Computed values

DFT (LDA) gives CoPtSe4 in P2/m an E_f of -0.30 eV/atom.

DFT-HSE06 predicts that α-lead dioxide in Pbcn (remark: doubtful: it includes the strain energy of another functional's geometry) has an E_f of -0.79 eV/atom. Experiment gives PbO2 (Pbcn) a formation enthalpy of -265.77 kJ/mol (α, orthorhombic, 298 K).

PET-OMAD-S (machine-learned potential) gives Br6Cs2IrLi in P-3m1 an E_f of -1.31 eV/atom.

MS1 gives LaSe2 in P21/c (remark: doubtful: it includes the strain energy of another functional's geometry) an E_f of -1.86 eV/atom.

vdW-DF2 predicts that Ni4Si4Ti2Zr in Immm has an E_f of -0.59 eV/atom.

r2SCAN+rVV10 predicts that ordered Sn0.5Ge0.5S in P2_1/c has an E_f of -0.44 eV/atom.

DFT-PBEsol predicts that GeTi3 in Cmcm has an E_f of -0.49 eV/atom.

rVV10 gives a two-dimensional structure of MoSe4Ta in Pmma (1 layer) an E_f of -0.55 eV/atom.